Simulation summary

With r2SCAN+rVV10, we obtain for the reaction MoO2Cl2 → MoO2Cl* + Cl* (dissociative adsorption) on uncovered Ir(111) surface (slab model with a 1.02 nm² lateral cell) (remark: the saddle covers only a later part of the step) a TS bond length of the Mo–Cl bond that is cleaved of 3.59 angstrom and a lower bound on the magnitude of the imaginary frequency at the transition state of 62 1/cm.
Calculations on the reaction MoCl5 → MoCl4* + Cl* on clean TiN(100) surface (1.16 nm² of surface per supercell) with r2SCAN+rVV10 yield a dTS(Mo–Cl) of the bond cleaved in the reaction of 3.46 angstrom, a lower bound on ν_imag of the transition state of 65 1/cm and a zero-point correction to the activation energy measured from the separated reactants of 0.03 eV.
Calculations on the reaction MoCl3* → MoCl2* + Cl* (further dissociation; following MoCl5 → MoCl4* + Cl* and then MoCl4* → MoCl3* + Cl*; the grafted Mo is bonded to four Ru of the surface) on uncovered Ru(0001) surface (slab model with a 1.01 nm² lateral cell) with r2SCAN+rVV10 (remark: other bonds change too) yield a TS bond length of the Mo–Cl bond that is cleaved of 2.89 angstrom and a lower bound on the magnitude of the imaginary frequency at the transition state of 90 1/cm.
With r2SCAN+rVV10, we obtain for the reaction MoCl5 → MoCl4* + Cl* (dissociative adsorption) on uncovered Ti(0001) surface (slab model with a 1.19 nm² lateral cell) (remark: r2SCAN+rVV10's magnetism here may be an artefact) a TS bond length of the Mo–Cl bond that is cleaved of 2.57 angstrom and a lower bound on the magnitude of the imaginary frequency at the transition state of 59 1/cm.